Calculated properties

According to r2SCAN, the 36 Zn atoms in amorphous gallium-zinc oxide (1:1 Ga:Zn) (sample 8, generated by quenching, no defect introduced) (remark: not checked against measurements; a learned potential made the glass) has a σ of the initial-state Zn 1s CLS over atoms of 0.28 eV, an initial-state min(E_B) − ⟨E_B⟩ for Zn 1s of -0.85 eV and a largest upward shift of the Zn 1s core-level binding energy from its site-averaged value (initial-state model) of 0.45 eV.